Calculations on the reaction cyclo[CH(CH2CH3)CH2CH2CH2CH2]* → cyclo[C(CH2CH3)CH2CH2CH2CH2]* + H* on Al-terminated Ni2Al3(10-11) with optB88-vdW//rev-vdW-DF2 (remark: the same calculation in rev-vdW-DF2 missed its lab check) yield an activation barrier from the adsorbed reactant of 1.61 eV and an energy of the transition state relative to the gas-phase reactant of 0.92 eV.
Calculations on a surface Ru atom (bonded to H and 12 Ru; 2.1 Å below the adsorbate-free surface's top heavy atom; one of 3 alike) beside intact adsorbed SiH3(NMe2) on Ru(0001), with a full layer of H in fcc hollows (coverage 0.99 per nm²) with r2SCAN ΔSCF on r2SCAN+rVV10 geometries (remark: its lab check passed, but had no case like this) yield a core-level Ru 3d5/2 binding energy (from the Fermi level, calibrated to one measured line) of 280.05 eV, a core-level Ru 3d5/2 binding-energy shift (relative to the substrate's own line) of 0.05 eV, an initial-state part of the Ru 3d5/2 shift (relative to the substrate's own line) of 0.07 eV and a final-state (screening) part of the Ru 3d5/2 shift (relative to the substrate's own line) of -0.02 eV.
With r2SCAN+rVV10//rev-vdW-DF2, we obtain for the reaction ScCp2Cl* → ScCp2* + Cl* on Al/Sc-terminated Al3Sc(111) precovered with 10.3 Sc per nm² (A = 2.03 nm²) (remark: the same calculation in rev-vdW-DF2 missed its lab check on clean surfaces' barriers; may include the slab's own magnetism; the program warned about an electronic state; it binds differently on the clean surface) an energy of the transition state less that on the clean surface, both relative to the gas of -2.13 eV.
With DFT-PBEsol, we obtain for the band of the less bonded S-H stretch of hydrogen-bonded SH2 bonded to Zn (2 modes per cell) at the reacting site before the step S-H* + MoO2Cl2 → S-MoO2Cl* + HCl on cubic (zinc-blende) ZnS(110) with H₂S adsorbed two-thirds molecularly and one-third dissociatively as SH and H, at one molecule per surface Zn site (simulation cell of 1.2 nm²) a harmonic wavenumber (intensity-weighted mean) of 2221 cm-1.
With DD-PBE0 on HSE06 geometries, we obtain for the B_{C}-Sc_{Si} complex in 4H-carborundum (4H polytype, charge -1, spin 1/2, on the hexagonal site of C and the quasi-cubic site of Si, about Cs symmetry, nucleus: Si with 3 C at 1.88 to 1.89 Å and 1 B at 1.90 Å, 1.9 Å from the atom with the most spin, mean of 2 alike) (remark: the isotropic part lacks core polarization) an isotropic ²⁹Si hyperfine coupling a of 26.7 MHz and an axial ²⁹Si hyperfine coupling b (A∥ = a + 2b) of 0.81 MHz.
With DFT (r2SCAN), we obtain for a self-supporting film (orientation (111), thickness 0.87 nm) of titanium disilicide (Fddd, no. 70) (cell setting a shortest and c longest, 14 layers thick, Si termination top and bottom with the cut 0.28 Å above the next Si layer, ordered adsorbed Cl at 4.4 nm⁻² on the top side only) a density of states at the Fermi level (per atom of the conductor) of 0.420 states/(eV atom).
Calculations on a surface O atom (bonded to 2 Zn, and to Hf of the adsorbate; 1.7 Å below the adsorbate-free surface's top heavy atom) beside intact adsorbed HfCl4 on fluorinated wurtzite ZnO(10-10), with 11.9 F per nm² (coverage 0.75 per nm²) with r2SCAN on r2SCAN+rVV10 geometries (remark: the surface is metastable, as it has a lower form; at best metastable, as a reacted form is lower; a bond of the surface opens) yield a Bader charge of O (ground state) of -1.27 e and a Bader charge of O (with the core hole, counting its charge) of -0.80 e.
With RPBE, we obtain for vanadium disilicide (P6₂22, no. 180) (C40, tension ∥ [10-10], all other σij = 0) a true tensile stress (at 1% tensile strain) of 3.20 GPa, a true tensile stress (at 2.5% tensile strain) of 7.46 GPa, a true tensile stress (at 5% tensile strain) of 13.2 GPa, a true tensile stress (at 7.5% tensile strain) of 17.6 GPa, a true tensile stress (at 10% tensile strain) of 20.7 GPa and a true tensile stress (at 12.5% tensile strain) of 22.7 GPa.
Calculations on HI adsorbed on Mo(110) already carrying 3.6 PF₃ adsorbates per square nanometre (A = 1.12 nm²) with RPBE//rev-vdW-DF2 (remark: the same calculation in rev-vdW-DF2 missed its lab check on clean surfaces) yield an adsorption energy (negative if bound) of -0.34 eV.
With DFT-PBEsol, we obtain for Tiᵢ in zinc blende gallium(III) phosphide (F-43m, no. 216) (in the most stable geometry along its diffusion pathway) (remark: not checked against measurements) an isotropic principal value of the elastic dipole (positive if it expands the crystal) (charge +1, Fermi level at the valence band top) of 5.6 eV.
Calculations on the band of the rock of CH3 bonded to C (mixed with the rock of CH2 bonded to C and O; the highest in wavenumber of 3 such; 3 modes per cell) at the reacting site after the step O-H* + Si(OEt)4 → O-Si(OEt)3* + EtOH on amorphous InGaZnO₄ with 6.9 OH/nm² (simulation cell of 1.2 nm²) with DFT-PBEsol (remark: not checked against measurements; one small patch, and a learned potential made the glass; the product may have lower forms) yield an infrared intensity (per cell, field normal to the surface) of 12 km/mol.
With transition-state theory with Eckart tunneling on ωB97M-V//ωB97X-D3(BJ), we obtain for the reaction of Mo(CH₃O)F₅ with CH₃OH to form Mo(CH₃O)₂F₄ and HF in the gas phase (remark: this method missed its lab check on rates) a log10 of the reaction probability per collision (100 °C, high-pressure limit) of -12.0, a log10 of the reaction probability per collision (200 °C, high-pressure limit) of -10.8, a log10 of the reaction probability per collision (300 °C, high-pressure limit) of -10.0 and a log10 of the reaction probability per collision (400 °C, high-pressure limit) of -9.4.
Calculations on gaseous SiCl2(SH) (name: dichloro(sulfanyl)silicon) with binary-encounter-Bethe (BEB) theory on G0W0 levels//ωB97X-D3(BJ) (remark: not checked against measurements) yield a total electron-impact ionization cross section at 70 eV of 14.0 Å², a total electron-impact ionization cross section at 100 eV of 13.2 Å², a total electron-impact ionization cross section at 200 eV of 9.92 Å², a total electron-impact ionization cross section at 500 eV of 5.57 Å² and a total electron-impact ionization cross section at 1000 eV of 3.31 Å².
With DFT-PBEsol, we obtain for the band of the Si-H stretch of SiH bonded to three Si (4 modes per cell) at the reacting site after the step BCl3(g) → BCl2* + Cl* (at two bonded surface atoms (bare Si and bare Si)) on otherwise H-covered Si(110) (1.3 nm² cell) (remark: the product may have lower forms) a harmonic wavenumber (intensity-weighted mean) of 2107 cm-1.
With RPBE on rescaled r2SCAN geometries, we obtain for Pᵢ in tantalum disilicide (P6₂22, no. 180) (PH₃ and H₂ partial pressures of 1 bar each, compound formation neglected) (remark: not checked against measurements) a log10 of the solubility in P atoms per host atom (100 °C) of -55.5, a log10 of the solubility in P atoms per host atom (400 °C) of -30.7 and a log10 of the solubility in P atoms per host atom (800 °C) of -19.1.
With DFT (r2SCAN), we obtain for a Zn atom (bonded to 4 O; 2.91 Å from the defect) at an O vacancy holding one H (charge +1; as H on metal; the missing O was bonded to 2 In and 2 Zn; nearest metals Zn at 1.9 Å, In at 2.3 Å, Zn at 2.6 Å, In at 2.7 Å and Zn at 3.1 Å) in amorphous In-Zn-O with In:Zn = 1:2 (remark: such values missed their lab check; a learned potential made the glass; the sign means little, as η is near 1) a quadrupole coupling C_Q of ⁶⁷Zn of -16.0 MHz and a field-gradient asymmetry η of 0.96.